Computed values

r2SCAN+rVV10 run on amorphous Si2N2O with 1.7 NH2, 3.4 OH and 3.4 NH per nm², etch step (*NH)(*O)SiF2 + H2O(g) → (*O)SiF2(OH) + *NH2 (H2O breaking the Si-N back bond; once the site has reacted with 1 HF), at the Si that starts bonded to F at 1.58, F at 1.60, O at 1.62 and N at 1.68 Å, whose 1.68 Å bond breaks, 1.18 nm² cell (remark: not checked against measurements; one patch of a glass that a learned potential made; one site of one small amorphous model; the surface is metastable, as it has a lower form) finished: adsorption energy of the pre-reaction complex (negative if exothermic) = -0.63 eV, reaction energy from separated reactants to product at the most favorable site found = 0.55 eV
harmonic transition-state theory on RPBE//rev-vdW-DF2 run on SiI* + H* → HI* + Si* on Mo3Si (110), Si-terminated surface (remark: the path may rise further; only an estimate, as no saddle converged) finished: common logarithm of the rate constant of the forward reaction in s⁻¹ per site, at 200 °C and unit coverages = -2.5, common logarithm of the rate constant of the forward reaction in s⁻¹ per site, at 300 °C and unit coverages = 0.4, common logarithm of the rate constant of the forward reaction in s⁻¹ per site, at 400 °C and unit coverages = 2.4, log₁₀(k_−1/s⁻¹), reverse step, per site with θ = 1 for each reacting adsorbate, T = 300 °C = 6.0
r2SCAN-D4/SMD//B3LYP-D4 with no outer waters run on aqueous conversion of [Cu(C6H6O7)(H2O)3] (octahedral, doublet, ligand bound by 1 alcohol OH and 2 carboxyl O, protonated at carboxyl O and coordinated alcohol O) to [Cu(C6H6O7)(H2O)2] (square pyramidal, doublet, ligand bound by 1 alcohol O and 2 carboxyl O, protonated at carboxyl O ×2), balanced by liquid water; ligand, in any protonation state: citrate (remark: not checked against measurements) finished: standard Gibbs energy change at 25 °C = 0.3 kJ/mol
DD-PBE0 on HSE06 geometries run on monoclinic HfO2 in P21/c, interstitial Co, charge 0, spin 1/2, about C1 symmetry, nucleus: Hf with 7 O at 2.10 to 2.26 Å and 1 Co at 2.75 Å, 2.75 Å from the atom with the most spin finished: local spin population from Voronoi analysis = -0.113 electrons